Simulation summary

At the level of a mean-field microkinetic model on rev-vdW-DF2 (worse than guessing on published processes), thermal ALD of Cu on Cu(111) from [Cu(iPr-amd)]2, then chd (doses: 10 Pa for 2 s then 100 Pa for 10 s, with 5 s purges, chd: 1,3-cyclohexadiene, iPr-amd: N,N'-diisopropylacetamidinate) (remark: this model missed its lab check; the precursor already loosens a ligand as it lands; the model has no sink for the precursor's carbon, so any that stays limits growth; unlimited, CVD-like growth from an endless supply of gas, with solid C favoured) shows a net Cu growth per cycle (400 °C) of 21000 atoms/nm².